First-principles data

delafossite CuGaO₂ (space group #166), (101̄0) slab, film 6.0 angstroms in thickness; hybrid DFT (HSE06) (remark: doubtful: it includes the strain energy of another functional's geometry); surface formation energy 2.01 J/m²
Zr₂NbCN₂ (space group #139), (001) slab, film 13.7 angstroms in thickness; DFT (PBEsol); surface formation energy 1.23 J/m²
LaPdCuSn₂ (space group #11), (010) slab, film 6.7 angstroms in thickness; r2SCAN+SOC (remark: doubtful: it includes the strain energy of another functional's geometry); surface formation energy 1.11 J/m²
CoCuInBi (space group #26), (010) slab, film 5.5 angstroms in thickness; PET-OMat-S (machine-learned potential); surface formation energy 0.41 J/m²
KTlI₂ (space group #166), (112̄0) slab, film 9.8 angstroms in thickness; HSEsol (remark: doubtful: it includes the strain energy of another functional's geometry); surface formation energy 0.16 J/m²
WSi₂C₃ (space group #44), (100) slab, film 9.1 angstroms in thickness; DFT (PBEsol); surface formation energy 2.00 J/m²
Co5CuAl6 (space group Cmmm), (010) surface, 6.1 Å film; vdW-DF2 (remark: doubtful: it includes the strain energy of another functional's geometry); surface formation energy 1.37 J/m²
SrYAu2Zn2 (space group P-3m1), (11-20) surface, 6.8 Å film; vdW-DF2 (remark: doubtful: it includes the strain energy of another functional's geometry); surface formation energy 0.78 J/m²
Ca₄AuAgN₂ (space group #38), (010) slab, film 8.8 angstroms in thickness; MS-PBEl (remark: doubtful: it includes the strain energy of another functional's geometry); surface formation energy 1.07 J/m²
FeTi2Si2 (space group P4/mbm), (100) surface, 6.0 Å film; BEEF-vdW (remark: doubtful: it includes the strain energy of another functional's geometry); surface formation energy 2.40 J/m²
Na₃Bi (space group #165), (101̄0) slab, film 13.5 angstroms in thickness; DFT (r2SCAN); surface formation energy 0.40 J/m²
Ni₆Cu₅Al (space group #71), (001) slab, film 5.3 angstroms in thickness; DFT (r2SCAN); surface formation energy 2.20 J/m²
Ta₅Nb₆Pd (space group #71), (001) slab, film 20.6 angstroms in thickness; DFT (PBEsol); surface formation energy 2.73 J/m²
Cs₂SnCl₃Br (space group #107), (100) slab, film 11.0 angstroms in thickness; DFT (r2SCAN); surface formation energy 0.10 J/m²
Hf₂PtNiSi₂ (space group #160), (112̄0) slab, film 6.3 angstroms in thickness; hybrid DFT (HSE06) (remark: doubtful: it includes the strain energy of another functional's geometry); surface formation energy 2.41 J/m²
NaAsS₂ (space group #15), (001) slab, film 5.5 angstroms in thickness; hybrid DFT (HSE06); surface formation energy 0.08 J/m²